With GLLB-SC, we obtain for CsGeI2Br [Pmmm] (-2% uniaxial strain along [100]) an electron effective mass of 0.25 m_e.
With PET-MAD-S 1.6 (machine-learned potential), we obtain for NbTi3Si2Ge2 [Pmmm] an atomic volume of 15.4 Å³/atom.
With MACE-MPA-0+D3(BJ) (machine-learned potential), we obtain for Ga4TeSeS2 [P3m1] an atomic volume of 23.8 Å³/atom.
Calculations on Al2GaAsSb2 [P3m1] (+1% biaxial strain in the (11-20) plane) with PET-MAD-S 1.6 (machine-learned potential) yield an E_strained − E_unstrained of 1.866 meV/atom and an average in-plane normal stress (+ tensile, − compressive) of 1.115 GPa.
With PBEsol, we obtain for β-V2H [C2/m] a near-Fermi-level density of states (DOS, window half-width ≈ 0.2 eV) of 0.705 states/eV per atom and an average Fermi velocity of 3.474 10⁵ m/s.
With r2SCAN, we obtain for Sn4SeTe7 [P3m1] (remark: doubtful: it includes the strain energy of another functional's geometry) a formation energy per atom of -0.03 eV per atom.
Calculations on MoV2TaSe6 [R3] with PBE (remark: doubtful) yield an atomic volume of 20.4 Å³/atom.
Calculations on PbSi2C2Sn [P3m1] with SevenNet-l3i5 (machine-learned potential) yield an atomic volume of 17.9 Å³/atom.